Simulation summary

Task: estimate the DFT-PBE result for rock salt lead(II) sulfide.
Answer: a-axis lattice constant 6.006 Å, density 7.334 g/cc, mean distance to the closest neighbouring atom 3.003 Å and average distance from S to its 6 nearest neighbors 3.003 Å
In experiments on it, a = 5.936 Å (galena) and the density is 7.61 g/cm³ (cubic).

Task: estimate the rVV10 result for substitutional Fe on the Mo site in hexagonal MoPtTe4 (P-6m2) (on 1 of 4 sublattice sites).
Answer: a-axis lattice constant 3.758 Å, lattice constant c 13.17 Å, average of the 6 shortest interatomic distances from the doping site 2.714 Å and relative variation of the volume per atom -0.465 %

Q: What does DFT-PBE give for substitutional Sb on the Te site (next to 1 Cd and 3 Mg) in trigonal ordered Cd0.5Mg0.5Te (P3m1) (on 1 of 18 sublattice sites)?
A: The a-axis lattice constant is 4.636 Å, the lattice constant c is 7.620 Å, the average of the 4 shortest interatomic distances from the doping site is 2.800 Å and the relative variation of the volume per atom is 0.028 %.

Q: What does DFT (r2SCAN) give for substitutional Zn on the In site (site 1 of 2) in triclinic ordered In0.75Ga0.25Te (P-1) (on 1 of 12 sublattice sites)?
A: The a-axis lattice constant is 4.338 Å, the cell parameter along the b axis is 7.460 Å, the lattice constant c is 7.498 Å, the average of the 6 shortest interatomic distances from the doping site is 2.958 Å and the relative variation of the volume per atom is -1.561 %.

Q: What does DFT-PBEsol give for substitutional Sb on the Ti site in cubic O4SnTi (F-43m) (on 1 of 4 sublattice sites)?
A: The a-axis lattice constant is 8.698 Å, the average of the 4 shortest interatomic distances from the doping site is 1.920 Å and the relative variation of the volume per atom is 3.198 %.

Task: estimate the DFT-PBEsol result for rhombohedral LaPt2Si (R-3m).
Answer: a-axis lattice constant 4.185 Å and lattice constant c 15.67 Å

Task: estimate the DFT (r2SCAN) result for monoclinic MoP4Ta2W (Cm).
Answer: a-axis lattice constant 8.638 Å, cell parameter along the b axis 3.276 Å, lattice constant c 8.620 Å and angle β between the conventional lattice vectors a and c 97.44 °

Q: What does DFT-PBEsol give for a 2D slab of tin monoxide?
A: The a-axis lattice constant is 3.792 Å and the vertical height h between the lowest and highest atoms is 2.348 Å.

Task: estimate the DFT (r2SCAN) result for substitutional Sb on the Ti site in anatase titanium dioxide (I41/amd) (with 25% antimony).
Answer: a-axis lattice constant 3.847 Å, lattice constant c 9.794 Å, average of the 6 shortest interatomic distances from the doping site 2.013 Å and relative variation of the volume per atom 5.421 %

Q: What does DFT-PBEsol give for orthorhombic AgCu2Sn (Pmn21)?
A: The a-axis lattice constant is 4.425 Å, the cell parameter along the b axis is 5.035 Å, the lattice constant c is 5.505 Å, the density is 9.575 g/cc, the mean distance to the closest neighbouring atom is 2.698 Å and the shortest interatomic contact is 2.675 Å.

Q: What does DFT-PBEsol give for trigonal N2VZr (P-3m1) (with -4.5% equibiaxial strain parallel to (0001) in the ordered crystal's frame)?
A: The a-axis lattice constant is 2.804 Å and the lattice constant c is 5.669 Å.

Q: What does DFT (r2SCAN) give for substitutional Ca on the Sr site in β-strontium disilicide (on 1 of 10 sublattice sites)?
A: The a-axis lattice constant is 4.434 Å, the lattice constant c is 13.77 Å, the average of the 12 shortest interatomic distances from the doping site is 3.257 Å and the relative variation of the volume per atom is -0.997 %.